Computed values

formula; system; functional; remark; result
single gas-phase pair of neutral Zn and Zr atoms; lowest-energy electronic solution found, vs. two non-interacting atoms; scalar-relativistic r²SCAN; not checked against measurements; "energy relative to the separated atoms at R = 0.7 Å 571.3 eV; energy relative to the separated atoms at R = 0.8 Å 331.1 eV; energy relative to the separated atoms at R = 0.9 Å 202.5 eV"
single gas-phase pair of neutral Sc and Sb atoms; lowest-energy electronic solution found, vs. two non-interacting atoms; scalar-relativistic LDA; not checked against measurements; "energy relative to the separated atoms at R = 1.2 Å 74.13 eV; energy relative to the separated atoms at R = 1.3 Å 49.19 eV; energy relative to the separated atoms at R = 1.4 Å 32.27 eV; energy relative to the separated atoms at R = 1.5 Å 20.91 eV; energy relative to the separated atoms at R = 1.6 Å 13.25 eV; energy relative to the separated atoms at R = 1.8 Å 4.002 eV"
an isolated pair of neutral Kr and Mo atoms; lowest electronic state found, relative to the separate atoms; scalar-relativistic r²SCAN; not checked against measurements; "energy relative to the separated atoms at R = 1.3 Å 58.37 eV; energy relative to the separated atoms at R = 1.4 Å 39.60 eV; energy relative to the separated atoms at R = 1.5 Å 26.97 eV; energy relative to the separated atoms at R = 1.6 Å 18.49 eV; energy relative to the separated atoms at R = 1.8 Å 8.883 eV; energy relative to the separated atoms at R = 2 Å 4.589 eV"
single gas-phase pair of neutral He and I atoms; lowest-energy electronic solution found, vs. two non-interacting atoms; scalar-relativistic MP2; not checked against measurements; "energy relative to the separated atoms at R = 2.4 Å 0.238 eV; energy relative to the separated atoms at R = 2.6 Å 0.110 eV; energy relative to the separated atoms at R = 2.8 Å 0.045 eV; energy relative to the separated atoms at R = 3 Å 0.015 eV"
single gas-phase pair of neutral H and Mg atoms; lowest-energy electronic solution found, vs. two non-interacting atoms; scalar-relativistic PBE0; not checked against measurements; "energy relative to the separated atoms at R = 0.05 Å 2541.3 eV; energy relative to the separated atoms at R = 0.07 Å 1641.2 eV; energy relative to the separated atoms at R = 0.1 Å 997.6 eV; energy relative to the separated atoms at R = 0.125 Å 710.8 eV; energy relative to the separated atoms at R = 0.15 Å 527.0 eV; energy relative to the separated atoms at R = 0.2 Å 312.7 eV"
single gas-phase pair of neutral Li and Ba atoms; lowest-energy electronic solution found, vs. two non-interacting atoms; scalar-relativistic r²SCAN; not checked against measurements; "energy relative to the separated atoms at R = 2.4 Å 0.439 eV; energy relative to the separated atoms at R = 2.6 Å 0.178 eV; energy relative to the separated atoms at R = 2.8 Å -0.076 eV; energy relative to the separated atoms at R = 3 Å -0.213 eV"
single gas-phase pair of neutral Sr and Ta atoms; lowest-energy electronic solution found, vs. two non-interacting atoms; scalar-relativistic LDA; not checked against measurements; "energy relative to the separated atoms at R = 0.35 Å 9375.7 eV; energy relative to the separated atoms at R = 0.4 Å 6422.5 eV; energy relative to the separated atoms at R = 0.45 Å 4527.2 eV; energy relative to the separated atoms at R = 0.5 Å 3225.0 eV; energy relative to the separated atoms at R = 0.6 Å 1684.6 eV; energy relative to the separated atoms at R = 0.7 Å 951.7 eV"
single gas-phase pair of neutral N and As atoms; lowest-energy electronic solution found, vs. two non-interacting atoms; scalar-relativistic Hartree-Fock; not checked against measurements; energy relative to the separated atoms at R = 1.5 Å -0.149 eV
an isolated pair of neutral H and Br atoms; lowest electronic state found, relative to the separate atoms; scalar-relativistic LDA; not checked against measurements; "energy relative to the separated atoms at R = 0.25 Å 447.8 eV; energy relative to the separated atoms at R = 0.3 Å 295.1 eV; energy relative to the separated atoms at R = 0.35 Å 205.3 eV; energy relative to the separated atoms at R = 0.4 Å 148.6 eV; energy relative to the separated atoms at R = 0.45 Å 110.3 eV; energy relative to the separated atoms at R = 0.5 Å 82.93 eV"
single gas-phase pair of neutral Li and Sr atoms; lowest-energy electronic solution found, vs. two non-interacting atoms; scalar-relativistic LDA; not checked against measurements; "energy relative to the separated atoms at R = 2.4 Å 0.719 eV; energy relative to the separated atoms at R = 2.6 Å 0.365 eV; energy relative to the separated atoms at R = 2.8 Å -0.012 eV; energy relative to the separated atoms at R = 3 Å -0.240 eV"
single gas-phase pair of neutral Ca and Re atoms; lowest-energy electronic solution found, vs. two non-interacting atoms; scalar-relativistic ωB97M-V; not checked against measurements; "energy relative to the separated atoms at R = 0.3 Å 8541.7 eV; energy relative to the separated atoms at R = 0.35 Å 5708.9 eV; energy relative to the separated atoms at R = 0.4 Å 3921.7 eV; energy relative to the separated atoms at R = 0.45 Å 2748.2 eV; energy relative to the separated atoms at R = 0.5 Å 1974.0 eV; energy relative to the separated atoms at R = 0.6 Å 1090.2 eV"
single gas-phase pair of neutral B and Tc atoms; lowest-energy electronic solution found, vs. two non-interacting atoms; scalar-relativistic CCSD(T); not checked against measurements; "energy relative to the separated atoms at R = 0.9 Å 54.85 eV; energy relative to the separated atoms at R = 1 Å 31.62 eV; energy relative to the separated atoms at R = 1.1 Å 16.88 eV; energy relative to the separated atoms at R = 1.2 Å 8.026 eV; energy relative to the separated atoms at R = 1.3 Å 2.723 eV; energy relative to the separated atoms at R = 1.4 Å -0.421 eV"
an isolated pair of neutral Al and Zr atoms; lowest electronic state found, relative to the separate atoms; scalar-relativistic CCSD(T); "not checked against measurements; less sure, as one determinant describes the pair poorly"; "energy relative to the separated atoms at R = 1.5 Å 13.66 eV; energy relative to the separated atoms at R = 1.6 Å 8.958 eV; energy relative to the separated atoms at R = 1.8 Å 3.496 eV"
single gas-phase pair of neutral Li and Pd atoms; lowest-energy electronic solution found, vs. two non-interacting atoms; scalar-relativistic PBE0; not checked against measurements; "energy relative to the separated atoms at R = 0.8 Å 62.16 eV; energy relative to the separated atoms at R = 0.9 Å 37.83 eV; energy relative to the separated atoms at R = 1 Å 22.94 eV; energy relative to the separated atoms at R = 1.1 Å 13.88 eV; energy relative to the separated atoms at R = 1.2 Å 8.340 eV; energy relative to the separated atoms at R = 1.3 Å 4.902 eV"
an isolated pair of neutral Fe and Rh atoms; lowest electronic state found, relative to the separate atoms; scalar-relativistic CCSD(T); not checked against measurements; "energy relative to the separated atoms at R = 1.3 Å 21.69 eV; energy relative to the separated atoms at R = 1.4 Å 12.58 eV; energy relative to the separated atoms at R = 1.6 Å 3.059 eV"
single gas-phase pair of neutral B and Lu atoms; lowest-energy electronic solution found, vs. two non-interacting atoms; scalar-relativistic CCSD(T); not checked against measurements; "energy relative to the separated atoms at R = 0.5 Å 553.4 eV; energy relative to the separated atoms at R = 0.6 Å 310.7 eV; energy relative to the separated atoms at R = 0.7 Å 183.4 eV; energy relative to the separated atoms at R = 0.8 Å 109.6 eV; energy relative to the separated atoms at R = 0.9 Å 65.63 eV; energy relative to the separated atoms at R = 1 Å 39.56 eV"
single gas-phase pair of neutral He and Tc atoms; lowest-energy electronic solution found, vs. two non-interacting atoms; scalar-relativistic r²SCAN; not checked against measurements; "energy relative to the separated atoms at R = 0.07 Å 10161.3 eV; energy relative to the separated atoms at R = 0.1 Å 5925.3 eV; energy relative to the separated atoms at R = 0.125 Å 4096.7 eV; energy relative to the separated atoms at R = 0.15 Å 2967.5 eV; energy relative to the separated atoms at R = 0.2 Å 1733.2 eV; energy relative to the separated atoms at R = 0.25 Å 1125.7 eV"
an isolated pair of neutral Mn and Co atoms; lowest electronic state found, relative to the separate atoms; scalar-relativistic Hartree-Fock; not checked against measurements; "energy relative to the separated atoms at R = 0.25 Å 7368.2 eV; energy relative to the separated atoms at R = 0.3 Å 4739.2 eV; energy relative to the separated atoms at R = 0.35 Å 3221.3 eV; energy relative to the separated atoms at R = 0.4 Å 2287.6 eV; energy relative to the separated atoms at R = 0.45 Å 1603.3 eV; energy relative to the separated atoms at R = 0.5 Å 1115.1 eV"
single gas-phase pair of neutral H and Re atoms; lowest-energy electronic solution found, vs. two non-interacting atoms; scalar-relativistic LDA; "not checked against measurements; lacks spin-orbit coupling, which matters here"; "energy relative to the separated atoms at R = 0.45 Å 178.0 eV; energy relative to the separated atoms at R = 0.5 Å 130.6 eV; energy relative to the separated atoms at R = 0.6 Å 72.65 eV; energy relative to the separated atoms at R = 0.7 Å 41.54 eV; energy relative to the separated atoms at R = 0.8 Å 23.87 eV; energy relative to the separated atoms at R = 0.9 Å 13.32 eV"
single gas-phase pair of neutral Br and Pb atoms; lowest-energy electronic solution found, vs. two non-interacting atoms; scalar-relativistic MP2; "not checked against measurements; lacks spin-orbit coupling, which matters here"; "energy relative to the separated atoms at R = 1.8 Å 6.775 eV; energy relative to the separated atoms at R = 2 Å 0.690 eV; energy relative to the separated atoms at R = 2.2 Å -2.045 eV; energy relative to the separated atoms at R = 2.4 Å -3.111 eV"
single gas-phase pair of neutral Be and F atoms; lowest-energy electronic solution found, vs. two non-interacting atoms; scalar-relativistic PBE0; not checked against measurements; "energy relative to the separated atoms at R = 0.6 Å 69.22 eV; energy relative to the separated atoms at R = 0.7 Å 35.60 eV; energy relative to the separated atoms at R = 0.8 Å 16.12 eV; energy relative to the separated atoms at R = 0.9 Å 5.175 eV; energy relative to the separated atoms at R = 1 Å -0.819 eV; energy relative to the separated atoms at R = 1.1 Å -3.964 eV"
an isolated pair of neutral C and Cr atoms; lowest electronic state found, relative to the separate atoms; scalar-relativistic Hartree-Fock; not checked against measurements; "energy relative to the separated atoms at R = 0.35 Å 876.7 eV; energy relative to the separated atoms at R = 0.4 Å 632.1 eV; energy relative to the separated atoms at R = 0.45 Å 467.5 eV; energy relative to the separated atoms at R = 0.5 Å 348.1 eV; energy relative to the separated atoms at R = 0.6 Å 191.1 eV; energy relative to the separated atoms at R = 0.7 Å 105.0 eV"
single gas-phase pair of neutral Be and Xe atoms; lowest-energy electronic solution found, vs. two non-interacting atoms; scalar-relativistic LDA; not checked against measurements; "energy relative to the separated atoms at R = 2.6 Å 0.323 eV; energy relative to the separated atoms at R = 2.8 Å 0.135 eV; energy relative to the separated atoms at R = 3 Å 0.027 eV; energy relative to the separated atoms at R = 3.25 Å -0.039 eV; energy relative to the separated atoms at R = 3.5 Å -0.061 eV; energy relative to the separated atoms at R = 3.75 Å -0.062 eV"
single gas-phase pair of neutral Ge and Au atoms; lowest-energy electronic solution found, vs. two non-interacting atoms; scalar-relativistic ωB97M-V; not checked against measurements; "energy relative to the separated atoms at R = 0.35 Å 8715.8 eV; energy relative to the separated atoms at R = 0.4 Å 5976.4 eV; energy relative to the separated atoms at R = 0.45 Å 4222.5 eV; energy relative to the separated atoms at R = 0.5 Å 3024.0 eV; energy relative to the separated atoms at R = 0.6 Å 1585.3 eV; energy relative to the separated atoms at R = 0.7 Å 887.2 eV"